DFT results

Compound & Symmetry & System & Functional & Result \\
\hline
Ba$_3$Sn$_2$Ge$_2$ & #71 & lattice fixed to that of Ba$_3$Ga$_2$Ge$_2$ & DFT (r2SCAN) & electronic density of states near the Fermi level (within about 0.2 eV) 0.479 states/eV per atom \\
ordered Ba$_{0.5}$Ca$_{0.5}$Zn$_2$As$_2$ & #65 & - & SevenNet-0 (machine-learned potential) & atomic volume 22.5 Å3/atom \\